DFT results

Task: estimate the r2SCAN molecular dynamics result for the recoil ejection of HfCl from the surface of HCl-modified monoclinic HfO₂(1̄11) (0.8 HCl/nm², starting from the bare surface) (kick along the outward normal to the group HfCl as a whole with ligands that it shared with its neighbours, which has 6 Hf-O and 2 Cl-Hf bonds to the surface and whose Hf lies 1.82 Å below the highest atom, 1.31 nm² cell at 0 K) (remark: not checked against measurements).
Answer: kinetic energy left in the outward centre-of-mass motion of HfClO₂ once free of the surface, estimated for a recoil of 22.91 eV 0.70 eV, kinetic energy left in the outward centre-of-mass motion of HfClO₂ once free of the surface, estimated for a recoil of 26.74 eV 3.47 eV and kinetic energy left in the outward centre-of-mass motion of HfClO₂ once free of the surface, estimated for a recoil of 34 eV 8.78 eV